Computed values

1. Tl3TeBr (C2/m), -3% biaxial strain in the (100) plane: DFT (r2SCAN) energy relative to the unstrained cell 4.568 meV/atom, mean in-plane stress, positive in tension -0.674 GPa
2. tetragonal Rb<sub>2</sub>AuI (P4/mmm, No. 123): DFT-PBEsol elastic constant C13 7.50 GPa, elastic constant C33 27.35 GPa, elastic constant C44 7.69 GPa, Poisson's ratio (Hill average) 0.248, longitudinal speed of sound in a polycrystal 2.175 km/s, transverse speed of sound in a polycrystal 1.258 km/s
3. rhombohedral SrTiF<sub>6</sub> (R-3m, No. 166), (0001) biaxial strain, ε = -2.25%: WC calculated band gap 4.33 eV
4. PtAg3 (Pm-3m), at 4 GPa: DFT (r2SCAN) (remark: doubtful) density of states within about 0.2 eV of the Fermi level 0.255 states/eV per atom
5. tetragonal B<sub>5</sub>N<sub>4</sub>As (I-4, No. 82): PET-OMAD-S (machine-learned potential) bulk modulus 292 GPa
6. tetragonal CdZnGe<sub>2</sub>P<sub>4</sub> (I-4, No. 82): DFT-PBEsol formation energy -0.15 eV/atom
7. 2H-CuAlO<sub>2</sub> (P6<sub>3</sub>/mmc, No. 194), -4.5% [1-100] uniaxial strain: PET-OMAD-S (machine-learned potential) mean lattice thermal conductivity at 300 K 53.88 W/(m K), lattice thermal conductivity across the c axis at 300 K 55.88 W/(m K), lattice thermal conductivity along the c axis at 300 K 49.87 W/(m K), mean lattice thermal conductivity at 300 K with a single isotope of each element 54.60 W/(m K); vs experiment: unstrained CuAlO2 (delafossite, R-3m): thermal conductivity 3.5 W/(m K) (298 K)
8. tetragonal Au<sub>3</sub>InSb<sub>2</sub> (I4/mmm, No. 139): SevenNet-l3i5 (machine-learned potential) (remark: without LO-TO splitting) highest zone-center phonon frequency 118 cm-1